At the DD-r²SCAN level, La on Ca's site in CaF2 in Fm-3m (net spin 1 μB at charge 0 and 0 μB at charge -1, in a metastable form at charge 0) shows a (0/-) charge transition level above the VBM of 10.85 eV and a (0/-) charge transition level below the CBM of 1.92 eV.
At the HISS level, an As dangling bond (backed by two Ga and one As) near the interface of Al2O3 on As-terminated GaAs(001) (1.6 Å into the GaAs from interface 2, the lower As-terminated (001) face of GaAs against Al2O3, total charge 0, reaction: As-H + H2O → As-OH + H2) (remark: one path at one site in one model; a route with other bond changes is lower; an end point may not be fully relaxed; more than one step, with one saddle converged; a lower spin state wasn't relaxed; not checked against measurements) shows an energy at the top of the reaction barrier, taking the isolated uncharged passivated site plus H2O in vacuum as zero of 2.28 eV.
According to rev-vdW-DF2, the reaction CoCp2* → Co(cyclo[CCHCHCHCH])(Cp)* + H* on Co/Si-terminated CoSi(100) precovered with 3.8 I per nm² (slab area 1.56 × 10⁻¹⁴ cm² per cell) (remark: the search may have missed a lower arrangement of the layer) has a C–H distance in the transition state, breaking bond of 1.57 Å, a magnitude of the TS imaginary frequency with the slab atoms held fixed of 724 cm⁻¹, a net charge on the adsorbate at the saddle point (Bader partitioning) of 0.31 e and a ΔZPE‡ (forward) of -0.13 eV.
According to HSE06 on r²SCAN geometries, Si3Ge:V (P-4m2, [V] = 7.5×10²⁰ cm⁻³, 6.25% of Ge sites) (long-range-ordered alloy, regularly spaced neutral dopants, constrained to the pristine r2SCAN cell, no SO coupling) (remark: not checked against measurements) has a computed mean in-gap impurity-band position ⟨EIB⟩ − E_VBM (majority spin) of 1.02 eV, a computed offset from the valence band maximum to the bottom of the majority-spin in-gap dopant band of 0.76 eV, a computed upper edge of the majority-spin impurity band in the gap, measured from the valence band maximum of 1.17 eV, a proportion of majority-spin in-gap impurity band states occupied by electrons of 0.0 %, a projection of the spin-up (majority) in-gap impurity band onto the V atom of 74 % and a weight on the first coordination shell of V of the majority-spin impurity band (IB) within the bandgap of 3 %.
According to RPBE, an isolated W atom adsorbed on Ir(111) covered by two pseudomorphic Cu overlayers (remark: the same calculation in r2SCAN+rVV10 missed its lab check on metal adatoms; the adatom is metastable, as it's lower once it enters or rearranges the surface; it's partly embedded in the top layer; functionals disagree on its spin; the added element's arrangement is assumed) has an adatom adsorption energy, E_ads = E(slab+atom) − E(slab) − E(atom) of -2.916 eV.
According to HSE06, interstitial O near the interface of Al2O3 on cation-terminated In0.5Ga0.5As(001) (0.7 Å into the In0.5Ga0.5As from interface 2, the lower cation-terminated (001) face of In0.5Ga0.5As against Al2O3, bonded to 1 As + 1 In at charge +2, bonded to 1 Al + 1 Ga + 1 In at charge -2) (remark: one site in one model; the defect moves or rebonds away from this site; a charge may be bound only by the small cell; its depth differs with its charge) has a total spin magnetisation in charge state -2 of 0.00 μB, an O–Al bond length, the shortest bond of the O atom, in charge state -2 of 1.763 Å and an IAO atomic charge of O for the defect in charge state -2 of -0.84 e.
At the optB86b-vdW on r²SCAN geometries level, Al-site Co (CoAl) in AlOs in Pm-3m, cubic (chemical potentials bounded by the elemental phases or spontaneous vacancy formation, competing compounds not considered) (remark: not checked against measurements) shows a Co impurity formation energy in the Os-rich limit, referenced to bulk Co of 0.84 eV and a Co impurity formation energy in the Al-rich limit, referenced to bulk Co of 1.58 eV.
According to HSE06//r²SCAN+rVV10, initially clean m-ZrO2(001) with 2.8 HF/nm² adsorbed (rearranged structure) (periodic surface cell, 1.07 nm² in area) (remark: a rebuilt layer, which a real surface needn't reach) has a vacuum-level shift ΔE_vac from the unmodified surface, with the slab-interior potential as reference of -0.39 eV.
According to r²SCAN, an In atom (bonded to 5 O; to 6 O without the defect; 3.06 Å from the defect) at interstitial H (charge -1; as a hydroxyl; nearest metals In at 2.6 Å, Ga at 2.8 Å, In at 2.9 Å, Ga at 3.0 Å and In at 3.1 Å) in amorphous 2:3:1 indium-gallium-zinc oxide (remark: not checked against measurements; a learned potential made the glass; metals trap two of the electrons, and in HSE06 such forms are almost never as stable as charge +1; includes a lasting rearrangement of the glass; without the cell's charged background, about 0.2 eV higher per unit of positive charge; with the core hole its sign may differ) has an initial-state In 1s core-level binding energy shift relative to the In average in the defect-free film of 0.04 eV and an initial-state contribution to the In 1s binding energy shift, referenced to the same atom with no defect present of -0.04 eV.
At the LC-ωPBE-D3(BJ)/SMD//B3LYP-D4 level, the aqueous cleavage of the Ta-O bond of TaO(OH)2-OTaO(OH)2 (a cluster model of Ta2O5) by water (2 further explicit waters, in pure water, hydrolysis) (remark: this method missed its lab check; rough, as its top isn't a saddle; the metal has fewer neighbors than in many solids, so may react far more easily than its film; the metal may hold too few waters; ωB97M-V's barriers on metals are below measured ones; forms with a further bridge, which can be much lower, were left out) shows a free energy of activation ΔG_act (25 °C, max. rise from reactants or any prior minimum) of 54.0 kJ/mol and a decadic logarithm of the Eyring–Polanyi rate per bond in s⁻¹ at 25 °C in neat water of 3.3.
At the rev-vdW-DF2 level, H transfer from adsorbed SiH3N(CH3)2 to the surface, leaving adsorbed SiH2N(CH3)2, on Si-terminated C54-TiSi2(111) already bearing 3.7 N(CH3)2 per square nanometer (slab area 1.36 × 10⁻¹⁴ cm² per cell) (remark: this method missed its lab check on clean surfaces' barriers; an adsorbed state may be short-lived; it may split as it lands; the layer rearranges into a higher form than its reference, and a lower one may exist) shows an activation energy from the adsorbed reactant of 0.51 eV.
At the HSE06 on r²SCAN geometries level, a struck Si lattice atom in CSi in P6_3mc, hexagonal (single 81 eV recoil event, 4H structure, one of the nonequivalent lattice sites, 4-fold coordinated by C, 192-atom simulation cell, T = 0 K, initial velocity along [1 -0.61 -0.39 0.7] at 33° to a nearest-neighbor direction, aimed 0.7 Å wide of the Si atom 3.0 Å ahead) (remark: not checked against measurements) shows a maximum potential energy along the trajectory relative to the perfect crystal of 64.83 eV.
According to DD-PBE0 on HSE06 geometries, Al-site Zr (ZrAl) in wurtzite AlN (charge -1, spin 1, about C3v symmetry, nucleus: N with 3 Al at 1.83 to 1.86 Å and 1 Zr at 2.14 Å, 2.14 Å from the atom with the most spin, mean of 3 alike) has an a_iso(¹⁴N) of -0.62 MHz, a dipolar hyperfine coupling T of ¹⁴N (A∥ = A_iso + 2T) of 1.04 MHz, a CQ(¹⁴N) of -0.80 MHz and a net unpaired spin inside the atomic Voronoi polyhedron of 0.077 electrons.
At the PBEsol ΔSCF on r²SCAN geometries level, B on Ga's site next to interstitial Be in wurtzite GaN in P63mc (charge +2, atom: B with 3 N at 1.45 to 1.55 Å and 1 Be at 1.89 Å, part of the defect) (remark: such values missed their lab check, which had only other elements) shows a ΔEB(B 1s) relative to B_Ga (q = 0) of 0.82 eV.
At the PBEsol ΔSCF on HSE06 geometries level, a Ga atom (bonded to 3 N at 1.95 to 2.00 Å; 1.9 Å from the defect's centre; 6.1 Å into the GaN from the interface at the Ga face (0001) of GaN) at an N vacancy (charge 0; spin moment 1 μB; 6.2 Å into the GaN from the interface at the N face (000-1) of GaN) in a stack of pseudomorphic Al0.25Ga0.75N on GaN(0001) (remark: atoms' shifts narrowly missed their lab check; one small model of the interface; the alloy is an ordered stand-in; the mean of any spin-split line) shows a Ga 2p BE shift vs. the same atom without the defect of -0.22 eV.
According to r²SCAN+rVV10, hydroxylated α-Al2O3(1-102), with 4.1 terminal OH and 4.1 bridging OH per nm², after adsorbing 3.3 HF per nm² (periodic surface cell, 1.22 nm² in area) (remark: the starting surface has a lower form) has a mean Bader charge per added hydrogen atom bonded to 1 O of 0.65 e and a d(H-O), mean for added H bonded to 1 O of 0.988 Å.
According to r²SCAN+rVV10 + harmonic transition-state theory on rescaled r²SCAN geometries and vibrations, interstitial F (F_i) diffusion in MoN in Pnma, orthorhombic (direction of maximum diffusivity [010], in F2 at 1 bar, extrapolated from infinite dilution, compound phases not considered) (remark: not checked against measurements; the defect's cell may have distorted, which slightly raises its energy; the small cell strains the saddle, raising its energy) has a log₁₀ of the permeability Φ (atoms m⁻¹ s⁻¹) at 100 °C of -25.7, a log₁₀ of the permeability Φ (atoms m⁻¹ s⁻¹) at 400 °C of -6.5 and a log₁₀ of the permeability Φ (atoms m⁻¹ s⁻¹) at 800 °C of 2.4.
At the LAK ΔSCF on r²SCAN geometries level, an O atom (of a hydroxyl; neighbours In at 2.20 Å (which has 5 O), In at 2.21 Å (6 O), Zn at 2.38 Å (5 O); H at 0.965 Å; 0.97 Å from the defect) at interstitial H (charge -1; as a hydroxyl; nearest metals Zn at 2.6 Å, Zn at 2.6 Å, In at 2.6 Å, In at 2.6 Å and Ga at 2.7 Å) in amorphous 5:1:3 indium-gallium-zinc oxide (remark: a learned potential made the glass; metals trap two of the electrons, and in HSE06 such forms are almost never as stable as charge +1; includes a lasting rearrangement of the glass; without the cell's charged background, about 0.2 eV higher per unit of positive charge) shows an O 1s chemical shift in binding energy, referenced to the average of all O sites in the defect-free film of 1.39 eV.
At the r²SCAN ΔSCF on r²SCAN+rVV10 geometries level, an F atom (bonded to 2 In of the surface) of reacted HF (split into F (on In) and H (on O)) on (111)-oriented bixbyite In2O3 with a bare surface (surface coverage 0.56 nm⁻²) (remark: its lab check passed, but had no case like this; other products may be lower) shows a F 1s BE (vs. E_vac of the adsorbate-free surface, one-point calibration to experiment) of 688.73 eV.
According to PBEsol, the band of the rock of CH2 bonded to C and S (mixed with the rock of CH3 bonded to C; one mode per cell) at the reacting site after the step EtSH → SEt* + H* (EtSH dissociates at a bond to H) on W(110) (clean) (computational cell 1.1 nm² in area) (remark: not checked against measurements; the product may have lower forms) has an IIR per cell (E ⊥ surface) of 0.0 km/mol.
According to r²SCAN, an O atom (bonded to 1 In and 4 Zn; 2.13 Å from the defect) at interstitial H (charge +1; as a hydroxyl; nearest metals Zn at 2.4 Å, In at 2.5 Å, Zn at 2.5 Å, In at 2.6 Å and Zn at 3.0 Å) in amorphous InZnO_x (In/Zn = 1/3) (remark: such values missed their lab check; a learned potential made the glass) has a ¹⁷O C_Q of -2.54 MHz and an electric field gradient asymmetry parameter of 0.17.
At the HSE06 level, substitutional Hg (HgGe) in diamond-cubic Ge in Fd-3m, cubic (at the measured lattice, charge 0, spin 1, about C3v symmetry, nucleus: Ge with 4 Ge at 2.44 to 2.45 Å, 6.24 Å from the atom with the most spin, mean of 3 alike) (remark: the ground state is unsure; probably depends on the cell's size; sensitive to the k-mesh; the isotropic part lacks core polarization) shows an a_iso(⁷³Ge) of -1.39 MHz and an anisotropic ⁷³Ge hyperfine coupling constant b (A∥ = a + 2b) of -0.71 MHz.
According to rev-vdW-DF2, Al(CH3)2Cl* → Al(CH3)2* + Cl* on the Al-terminated Al3Ti(110) surface with 8.6 CH3/nm² preadsorbed (slab area 1.4 × 10⁻¹⁴ cm² per cell) (remark: this method missed its lab check on clean surfaces' barriers; the layer has a lower arrangement that the search missed; the saddle has no imaginary mode on a rigid slab; the surface itself rearranges; the layer rearranges into a lower form than its reference; the layer is metastable; a reactant or product has no intact minimum; the clean surface's value is doubtful) has a ΔETS relative to the clean surface (gas-phase reference for both) of 3.43 eV.
According to r²SCAN+rVV10 on rescaled rev-vdW-DF2 geometries, penetration of atomic fluorine into the silicon-terminated (112) surface of tetragonal-phase MoSi2 (9.7 fluorine adatoms per square nanometer (8 per cell), all left on the surface but the most weakly bound, which moves from its best buried site no deeper than 2.15 Å to its best site 2.15 to 4.3 Å deep) (remark: not checked against measurements; a whole plane shifted sideways, so it may depend on the slab's size; a lower route may have been missed) has an overall energy barrier without zero-point correction of 1.34 eV.
According to PBEsol on HSE06 geometries, Hf-site Sr adjacent to Hf-site Ta (SrHf–TaHf) in ferroelectric orthorhombic HfO2 (charge 0, spin 1/2, about C1 symmetry, nucleus: O with 3 Hf at 2.03 to 2.14 Å, 4.55 Å from the atom with the most spin) (remark: this charge is never the stable one; the electron may be partly the host's own) has a ¹⁷O A_iso of -2.11 MHz, an anisotropic part b of the ¹⁷O hyperfine interaction (A∥ = a_iso + 2b) of -5.25 MHz, a ¹⁷O quadrupolar coupling constant CQ of 1.22 MHz and a net unpaired spin inside the atomic Voronoi polyhedron of 0.033 electrons.
At the optB88-vdW on rev-vdW-DF2 geometries level, an ordered monolayer of the thiol C7H8S (R-SH → RS* + ½ H2, R = benzyl) on unmodified tantalum (110) (Γ = 5.21 molecules nm⁻², 2/cell) (remark: not checked against measurements) shows a grafting energy per molecule from the vapour onto the ungrafted surface (favourable when negative) of -2.92 eV.
At the ωB97M-V/C-PCM//B3LYP-D4 level, the scission by aqueous HF2⁻ of the Zr–N bond in a ZrF3-NHZr(OH)3 cluster modeling the oxidized surface of zirconium nitride (plus 3 explicit H2O, etchant conc. 1 M, route beginning with attachment of the incoming group to the metal) (remark: this method missed its lab check; includes the metal's uptake of water; the metal may hold too few waters; forms with a further bridge, which can be much lower, were left out) shows a Gibbs free energy of TS2 (Zr–F bond formation) relative to the separated reactants at 25 °C of -240.6 kJ/mol and a G_rel of the 3rd TS (Zr-N bond-breaking step, T = 25 °C, zero at isolated reactants) of -238.4 kJ/mol.
At the rev-vdW-DF2 level, the reaction Sc(Me-amd)Cp2* → Sc(cyclo[CCHCHCHCH])(Me-amd)(Cp)* + H* on Al/Sc-terminated Al3Sc(111) precovered with 2.5 CH3CH(CH2)CH3 per nm² (2.03 nm² cell, Me-amd: N,N'-dimethylacetamidinate) (remark: this method missed its lab check on clean surfaces' barriers) shows an activation energy from the adsorbed reactant of 1.38 eV.
At the r²SCAN on HSE06 geometries level, Si-site Zr adjacent to Cu in an interstitial position (Zr_Si–Cu_i) in low quartz (O2Si) (charge +2, spin 1/2, about C1 symmetry, nucleus: O with 2 Si at 1.68 Å and 1 Cu at 1.92 Å, 1.92 Å from the atom with the most spin) (remark: in a test radical the isotropic part was over 25% off the all-electron value) shows a ¹⁷O A_iso of -31.4 MHz and an anisotropic part b of the ¹⁷O hyperfine interaction (A∥ = a_iso + 2b) of -10.5 MHz.
At the rev-vdW-DF2//r²SCAN+rVV10 level, the reaction 1/2 H2(g) → H(surface) on Au(100) slab, initially bare, with H surface coverage of 17.8 atoms per square nanometre (periodic surface cell, 1.34 nm² in area) (remark: r2SCAN+rVV10 missed its lab check; a rebuilt layer, which a real surface needn't reach) shows a mean energy change of the reaction on going from zero to this coverage of 0.24 eV and an avg. reaction energy, initial coverage 11.9 nm⁻², final coverage as stated of 0.42 eV.
At the transition-state theory on PBEsol level, a single Cu atom adsorbed at a close-packed step of Pd(100) (remark: the same calculation in r2SCAN+rVV10 missed its lab check on barriers) shows a jump rate per path over the step edge to the lower terrace at 25 °C of 0.00030 s⁻¹, a jump rate per path over the step edge to the lower terrace at 100 °C of 0.52 s⁻¹, a jump rate per path over the step edge to the lower terrace at 250 °C of 2600 s⁻¹ and a jump rate per path over the step edge to the lower terrace at 400 °C of 290000 s⁻¹.
At the HSE06 level, La-site Zr adjacent to the O vacancy (ZrLa–VO) in hexagonal La2O3 (charge -2, spin 3/2, on the O site with 4 La at a mean 2.39 Å, about C3v symmetry, nucleus: Zr with 3 O at 2.06 Å, part of the defect, 3.42 Å from the atom with the most spin) (remark: not checked against measurements) shows a ⁹¹Zr quadrupole coupling constant CQ of -88.4 MHz and an asymmetry parameter η of 0.00.